rhombohedral barium lutetium oxide (Ba₃Lu₄O₉) (R3) by r²SCAN+rVV10 → bulk modulus 124 GPa
beta-V₂O₅ by HSE06 → computed band gap 2.90 eV [experiment: V2O5 (orthorhombic, Pmmn): optical gap 2.2 eV (single crystal, optical absorption edge)]
(110)-oriented orthorhombic GaAsO₄ surface (C222₁) by r2SCAN → surface energy 0.81 J/m2
orthorhombic zirconium manganese germanide (Zr₃Mn₄Ge₄) (Immm) by r2SCAN → magnetic moment 0.00 μB/atom
tetragonal intermetallic MoSn₂ (I4/mmm) by r2SCAN → root-mean-square Fermi velocity 3.53 10⁵ m/s, plasma frequency along a 1.14 eV, plasma frequency along b 1.14 eV, plasma frequency along c 1.44 eV
TiP-type ZrAs by r2SCAN → bulk modulus 126 GPa
orthorhombic copper mercury indium sulfide (Cu₂HgIn₂S₅) (C222₁) by HSE06 → formation energy -0.56 eV/atom
LuZr2N3 (P-3m1), spin-orbit: if heavy by the bands' velocities (r²SCAN, with PBEsol's spin-orbit correction) → plasma energy in r2SCAN, with any correction for spin-orbit coupling 6.02 eV